Simulation summary

## CdCoO2 (P-4m2)
PBEsol results
remark: not the ground state
heat of formation: -0.78 eV per atom

## Zn5S4Se (I-4m2), under biaxial strain of +2.4% in the (001) plane
Stillinger-Weber (force field) results
mean atomic volume: 20.8 Å3/atom